Computed values

ilmenite MgTiO3, -4.5% [0001] uniaxial strain, lateral dimensions fixed / HSE06+BSE / binding energy E_b of the lowest-energy direct exciton 0.921 eV / E_opt (first bright exciton) 4.525 eV / real part of the complex refractive index at 589 nm with excitonic effects 2.240; vs observed: unstrained MgTiO3 (geikielite (hexagonal), R-3): refractive index 2.19 (mean index)
Rb4Mg2SnSi (Amm2, #38), using the Cs4Mg2SnSi cell parameters / PET-OMat-S (machine-learned potential) / incompressibility 7 GPa